[r2SCAN+rVV10] antipolar orthorhombic (Pbca) HfO2 with Sc on 6.25% of the cation sites and compensating vacancies on 1.56% of the O sites, clamped to the polar phase's (001) plane at -3% biaxial strain, in its own lowest orientation, one quasi-random Hf30Sc2O63 cell: mean Bader charge of Sc = 2.11 e, mean Bader charge of Hf = 2.72 e, mean Bader charge of O = -1.36 e
[r2SCAN+rVV10] orthorhombic antipolar ZrO2 (space group No. 61, Pbca) containing scandium on 6.25% of its cation sites and charge-balancing oxygen vacancies on 1.56% of its O sites, εxx = εyy = -3% referred to the polar phase's (111) plane, this phase's own lowest-energy orientation, one SQS realization, Zr30Sc2O63: mean Bader charge of Sc = 2.10 e, mean Bader charge of Zr = 2.68 e, mean Bader charge of O = -1.34 e